{"formula": "CuSbS", "sg": "Pnma", "case": "(010) surface, 5.9 Å film", "xc": "SevenNet-0 (machine-learned potential)", "specific surface energy [J/m^2]": 0.23}
{"formula": "Nb2Pt", "sg": "I4/mcm", "case": "(101) surface, 12.0 Å film", "xc": "MACE-MPA-0 (machine-learned potential)", "specific surface energy [J/m^2]": 2.02}
{"formula": "Cu2InAlS2Se2", "sg": "C2", "case": "(100) surface, 8.3 Å film", "xc": "r²SCAN", "specific surface energy [J/m^2]": 0.97}
{"formula": "Ir-Co compound Ir5Co4", "sg": "I4/mmm", "case": "(110) surface plane, t_film = 11.0 Å", "xc": "HSE06", "remark": "not the ground state; doubtful: it includes the strain energy of another functional's geometry", "specific surface energy [J/m^2]": 1.96}
{"formula": "Ta-In compound Ta4In", "sg": "C2/m", "case": "(100) surface plane, t_film = 13.5 Å", "xc": "PBEsol", "specific surface energy [J/m^2]": 3.45}
{"formula": "cobalt nickel silicide (CoNi4Si10)", "sg": "I4/m", "case": "(101) surface plane, t_film = 9.1 Å", "xc": "PBEsol", "specific surface energy [J/m^2]": 1.75}
{"formula": "Ti-Nb-Sn compound TiNb2Sn", "sg": "F-43m", "case": "(110) surface plane, t_film = 4.6 Å", "xc": "r²SCAN", "specific surface energy [J/m^2]": 1.71}
{"formula": "VCo3", "sg": "P63/mmc", "case": "(0001) surface, 12.0 Å film", "xc": "MEAM (force field)", "specific surface energy [J/m^2]": 2.12}
{"formula": "Ba2CN2Br2(010)", "sg": "C2/m", "case": "t_film = 9.2 Å", "xc": "PBEsol", "specific surface energy [J/m^2]": 0.33}
{"formula": "Mg2GeSiO6(010)", "sg": "P21/c", "case": "t_film = 7.6 Å", "xc": "MS0", "remark": "doubtful: it includes the strain energy of another functional's geometry", "specific surface energy [J/m^2]": 1.44}
{"formula": "CoGa2", "sg": "Cmcm", "case": "(001) surface, 12.1 Å film", "xc": "HSE06", "remark": "doubtful: it includes the strain energy of another functional's geometry", "specific surface energy [J/m^2]": 1.46}
{"formula": "scandium cobalt iron germanide (ScCoFeGe2)", "sg": "I-4m2", "case": "(100) surface plane, t_film = 5.8 Å", "xc": "PBEsol", "specific surface energy [J/m^2]": 2.13}
{"formula": "manganese carbide (Mn3C2)", "sg": "R-3c", "case": "(0001) surface plane, t_film = 8.8 Å", "xc": "LDA", "remark": "doubtful: it includes the strain energy of another functional's geometry", "specific surface energy [J/m^2]": 3.16}
{"formula": "Sc2NS(11-20)", "sg": "P63/mmc", "case": "t_film = 8.3 Å", "xc": "HSE06", "remark": "doubtful: it includes the strain energy of another functional's geometry", "specific surface energy [J/m^2]": 1.61}
{"formula": "V4ZnGeC2", "sg": "P-6m2", "case": "(11-20) surface, 5.9 Å film", "xc": "PBEsol", "specific surface energy [J/m^2]": 2.83}
{"formula": "Sn2Ge3SeTe4(11-20)", "sg": "R3m", "case": "t_film = 4.3 Å", "xc": "r²SCAN", "specific surface energy [J/m^2]": 0.20}
{"formula": "Ca-In-Ir-Sn compound CaIn2Ir4Sn4", "sg": "I-42m", "case": "(001) surface plane, t_film = 14.5 Å", "xc": "r²SCAN+SOC", "remark": "doubtful: it includes the strain energy of another functional's geometry", "specific surface energy [J/m^2]": 1.54}
{"formula": "Ti-Mo-Pt compound Ti3Mo2Pt", "sg": "P4/mmm", "case": "(110) surface plane, t_film = 8.9 Å", "xc": "r²SCAN+SOC", "remark": "doubtful: it includes the strain energy of another functional's geometry", "specific surface energy [J/m^2]": 2.25}
{"formula": "Cr-Al compound Cr2Al", "sg": "P-3m1", "case": "(10-10) surface plane, t_film = 14.1 Å", "xc": "PBEsol", "specific surface energy [J/m^2]": 3.44}
{"formula": "Ba-Ir-Sn compound BaIr2Sn2", "sg": "I4/mmm", "case": "(101) surface plane, t_film = 4.2 Å", "xc": "TM", "remark": "doubtful: it includes the strain energy of another functional's geometry", "specific surface energy [J/m^2]": 1.10}
{"formula": "Sr-Ag-Ga compound Sr2AgGa", "sg": "Amm2", "case": "(010) surface plane, t_film = 9.1 Å", "xc": "r²SCAN+SOC", "remark": "doubtful: it includes the strain energy of another functional's geometry", "specific surface energy [J/m^2]": 0.63}
{"formula": "InSn2Se4", "sg": "I-42d", "case": "(110) surface, 10.4 Å film", "xc": "PET-MAD-S 1.6 (machine-learned potential)", "specific surface energy [J/m^2]": 0.31}
{"formula": "vanadium gallium carbide (V2GaC)", "sg": "P63/mmc", "case": "(10-10) surface plane, t_film = 10.0 Å", "xc": "HISS", "remark": "doubtful: it includes the strain energy of another functional's geometry", "specific surface energy [J/m^2]": 3.27}
{"formula": "orthorhombic Pd2Sn(010)", "case": "t_film = 4.3 Å", "xc": "r²SCAN", "specific surface energy [J/m^2]": 1.22}
{"formula": "lanthanum ruthenium palladium silicide (LaRuPdSi2)", "sg": "I-4m2", "case": "(100) surface plane, t_film = 8.2 Å", "xc": "PET-MAD-S 1.6 (machine-learned potential)", "specific surface energy [J/m^2]": 1.59}
{"formula": "TiV2C", "sg": "Cmcm", "case": "(010) surface, 4.3 Å film", "xc": "rMS-RPBEl", "remark": "doubtful: it includes the strain energy of another functional's geometry", "specific surface energy [J/m^2]": 2.58}
{"formula": "Ta3Al2C", "sg": "P4132", "case": "(001) surface, 5.3 Å film", "xc": "LDA", "remark": "doubtful: it includes the strain energy of another functional's geometry", "specific surface energy [J/m^2]": 3.29}
{"formula": "TiAu4", "sg": "I4/m", "case": "(100) surface, 6.5 Å film", "xc": "MS-B86bl", "remark": "doubtful: it includes the strain energy of another functional's geometry", "specific surface energy [J/m^2]": 1.69}
{"formula": "scandium molybdenum oxide (ScMoO2)", "sg": "R-3m", "case": "(11-20) surface plane, t_film = 4.5 Å", "xc": "vdW-DF-cx", "remark": "doubtful: it includes the strain energy of another functional's geometry", "specific surface energy [J/m^2]": 1.17}
{"formula": "scandium sulfide (Sc5S2)", "sg": "C2/c", "case": "(001) surface plane, t_film = 6.2 Å", "xc": "HSE12s", "remark": "doubtful: it includes the strain energy of another functional's geometry", "specific surface energy [J/m^2]": 1.28}
{"formula": "lanthanum aluminum silicide (La3Al3Si)", "sg": "Imm2", "case": "(010) surface plane, t_film = 4.4 Å", "xc": "PBEsol", "specific surface energy [J/m^2]": 1.17}
{"formula": "Sc3RhCu2", "sg": "P-3m1", "case": "(10-10) surface, 3.9 Å film", "xc": "PBEsol", "specific surface energy [J/m^2]": 1.63}